TiSiC₂ (space group P6₃mc, no. 186) | SevenNet-l3i5 (machine-learned potential) | total energy with respect to the P3m1 configuration with 25% unlike-atom pairs: 52.29 meV/atom
IrPtGe₂ (space group Pmc2₁, no. 26), -3.6% biaxial strain parallel to (010) | PBE | unit-cell parameter a: 3.590 angstrom | cell parameter along the b axis: 6.536 angstrom | length of lattice vector c: 5.403 angstrom | crystal density: 13.95 g/cm^3 | nearest-neighbor distance averaged over all atoms: 2.473 angstrom | distance from germanium to the closest atom in its first coordination shell: 2.464 angstrom
In₂GaAlS₆ (space group P6̄m2, no. 187) | PBEsol | elastic tensor component C33: 152.2 GPa | elastic tensor component C44: 40.19 GPa | ν_VRH: 0.339 | longitudinal sound velocity vl (polycrystalline): 5.426 km s⁻¹ | transverse elastic wave velocity in the polycrystal: 2.681 km s⁻¹ | ΘD (elastic): 326.6 K
NbTaCSi (space group R3m, no. 160), under 2.5 GPa | r²SCAN | unit-cell parameter a: 3.156 angstrom | length of lattice vector c: 19.42 angstrom | crystal density: 9.339 g/cm^3 | nearest-neighbor distance averaged over all atoms: 2.311 angstrom | distance from niobium to the closest atom in its first coordination shell: 2.183 angstrom | distance from Nb to its farthest first-shell neighbor: 2.183 angstrom
rock-salt SnTe (space group Fm-3m) | PBE (remark: doubtful: the gap is so narrow that the bands may be crossed or inverted) | calculated band gap: 0.12 eV [experiment: band gap = 0.18 eV (NaCl type, 300 K)]
GeBiSbTe₄ (space group I4̄m2, no. 119), under 0.5 GPa | PET-OMat-S (machine-learned potential) | atomic volume: 32.8 Å³/atom
ReMn₅Pt₂ (space group P4/mmm, no. 123), -3% biaxial strain parallel to (001) | LDA | DOS within ~0.2 eV of EF: 0.772 states/eV per atom | spin polarisation of the electronic states near the Fermi level: -9.55 % | maximum local spin moment: 2.619 μB
Ga₃Te₂Se, 2D sheet, both in-plane lattice constants changed by +4.5% | PBE (remark: doubtful) | electron affinity χ: 4.29 eV
RbLaHf₂S₆ (space group P4/mmm, no. 123) | SevenNet-l3i5 (machine-learned potential) | Voigt–Reuss–Hill shear modulus: 34.87 GPa | Young's modulus (Voigt–Reuss–Hill average): 91.26 GPa | elastic tensor component C11: 152.7 GPa | elastic tensor component C12: 34.34 GPa | elastic tensor component C13: 43.87 GPa | elastic tensor component C33: 167.4 GPa
TiV₂RuO₆ (space group R3, no. 146), +1% biaxial strain parallel to (0001) | MACE-MPA-0 (machine-learned potential) | energy relative to the unstrained structure: 1.544 meV/atom | average of the two in-plane principal stresses (tension taken as positive): 2.318 GPa
PdPb2 (space group I4/mcm), +3% biaxial strain in the (001) plane | r²SCAN | DOS within ~0.2 eV of EF: 0.517 states/eV per atom | energy relative to the unstrained structure: 14.53 meV/atom | average of the two in-plane principal stresses (tension taken as positive): 3.139 GPa
Nb₃AlC₂ (space group P6₃/mmc, no. 194) | r²SCAN | crystal density: 6.787 g/cm^3 | nearest-neighbor distance averaged over all atoms: 2.306 angstrom | unit-cell parameter a: 3.116 angstrom | length of lattice vector c: 19.19 angstrom | Nb-site bond distance averaged over the first neighbor shell: 2.208 angstrom
B2 MgLa, -3% biaxial strain parallel to (001) | PET-OMAD-S (machine-learned potential) (remark: without LO-TO splitting) | ω_max(Γ): 196 cm-1
ordered Mg₀.₆Zn₀.₄O (space group C2/m, no. 12), (001)-plane biaxial strain: +1.6%, cell clamped out of plane | PBE+D4 (remark: doubtful) | mh* (harmonic average over directions): 0.982 m0
ordered Si₀.₅Ge₀.₅ (space group P6₃mc, no. 186) | PBEsol | atomic volume: 21.2 Å³/atom
laffittite (AgHgAsS₃), -1.5% biaxial strain parallel to (001) | LDA (remark: doubtful) | mh* (harmonic average over directions): 0.927 m0